First-principles data

| formula | space group | system | method | remark | result |
|---|---|---|---|---|---|
| TaRu₃Al₂ | P4/mmm | (110) slab, 8.7 Å slab | PBEsol | - | vacuum work function 4.79 eV |
| Ag₃TeS₃F | R3m | - | TASK | - | median of the energy distribution of optical transitions 5.837 eV |
| TaB₂ | P3̄m1 | Rh incorporated on the Ta sublattice, 1 out of 18 | r²SCAN+SOC | - | ΔE_sub 1.52 eV |
| RbCuC2 | P42/mmc | N substituting for C, 1 in 16 | vdW-DF2 | doubtful: it includes the strain energy of another functional's geometry | ΔE_sub -0.32 eV |
| YbNiSb | F-43m | Cu substituting for Ni, 1 in 8 | r2SCAN | doubtful | ΔE_sub -0.33 eV |
| Cu₃Ge | I4/mmm | - | LDA | - | DOS within ~0.2 eV of E_F 0.266 states/eV per atom; Fermi-surface average of v_F 8.424 10⁵ m/s |
| KNa₃H₄S₄ | P1 | - | PBEsol | - | volume 23.5 Å3/atom |
| Ir₂In₃ | P3̄m1 | - | HISS | - | calculated band gap E_g 0.00 eV |
| Mo₂SeTe₃ | C2/m | - | HSE06 | - | effective mass of electrons 0.53 m_0 |
| Co₂PtNi₂Al₅ | P4/mmm | - | MACE-MPA-0 (machine-learned potential) | without LO-TO splitting | ω_max(Γ) 353 cm-1 |
| IrCo₃Si₂ | Pmc2₁ | neutral antisite Si on the Ir sublattice, 24 atoms/cell | HSE06 | - | DOS within ~0.4 eV of E_F 0.216 states/eV per atom; spin polarization near the Fermi level 11.82 %; total spin magnetic moment of the cell 12.25 μ_B; maximum spin magnetic moment on a single atom 1.693 μ_B |
| YWO₄ | C2/c | Hf incorporated on the Y sublattice, 1 out of 4 | r²SCAN-L | - | DOS within ~0.4 eV of E_F 0.488 states/eV per atom |
| Fe₂CoNi | Cm | neutral vacancy on the Ni sublattice, 36 atoms/cell | r²SCAN+rVV10 | - | maximum spin magnetic moment on a single atom 2.920 μ_B |
| AgCu₂Al₅ | Cm | neutral vacancy on the Cu sublattice (next to 7 Al and 5 Cu), 24 atoms/cell | r2SCAN | - | average outward breathing displacement of the defect's nearest neighbours -0.023 Å; largest atomic shift in the host crystal 0.098 Å |
| ScCu₂Zn₁₀ | P1̄ | neutral interstitial C, 26-atom supercell, elemental reference states | r2SCAN | - | defect formation enthalpy ΔH_f 1.87 eV |
| SrMgZn₂Ge₂ | P3̄m1 | (112̄0) slab, 8.6 Å slab | HSE06 | - | calculated band gap E_g 0.28 eV |
| TiTa₂W₅ | I4/mmm | Sc incorporated on the Ti sublattice, 1 out of 4 | PBEsol | - | ΔE_sub 1.24 eV |
| Y₂OS₂ | P2₁/c | (001) slab, 13.4 Å slab | r²SCAN+rVV10 | - | electron affinity 3.42 eV |
| La₂NiAl₄Ge₂ | I4/mmm | (100) slab, 6.3 Å slab | r²SCAN+rVV10 | - | specific surface energy 1.26 J/m^2 |
| Ta₂AuAl | I4/mmm | - | PBEsol | - | DOS within ~0.2 eV of E_F 0.557 states/eV per atom; Fermi-surface average of v_F 4.680 10⁵ m/s; Voigt–Reuss–Hill shear modulus 54.14 GPa; aggregate Young's modulus Y (VRH) 148.5 GPa; elastic stiffness constant C11 225.1 GPa; elastic stiffness constant C12 215.2 GPa |
| Ni2Ge | P63/mmc | Ta substituting for Ge, 1 in 12 | r2SCAN | - | lattice parameter a 4.005 Å; c-axis lattice parameter 5.026 Å; ⟨d_NN⟩ (dopant site, 11-fold coordination) 2.544 Å; relative change in volume per atom 1.127 % |
| BaInP | P4/nmm | (100) slab, 11.3 Å slab | PBEsol | - | specific surface energy 0.61 J/m^2 |
| Ir₈AgPtCu₂ | Imm2 | - | LDA | doubtful: it includes the strain energy of another functional's geometry | ΔE_mix vs. Amm2 Ir₄AgCu and Amm2 Ir₄PtCu -1.204 meV per atom |
| MgCdZn2TeSe3 | Pm | - | r2SCAN | - | volume 26.6 Å3/atom |